| compound | symmetry | functional | energy of formation [eV/atom] |
|---|---|---|---|
| orthorhombic Co2 Ni1 Pt1 | Pmmm | PET-OMat-S (machine-learned potential) | 0.0 |
| rhombohedral F6 Na8 S1 | R3̄ | PET-MAD-S 1.6+D3(BJ) (machine-learned potential) | -2.6 |